Simulation summary

DFT-PBE run on cinnabar-type CdTe finished: formation enthalpy = -0.4 eV atom⁻¹; vs lab value: CdTe (zincblende, F-43m): formation enthalpy -100.8 kJ/mol, or -0.5224 eV/atom (300 K)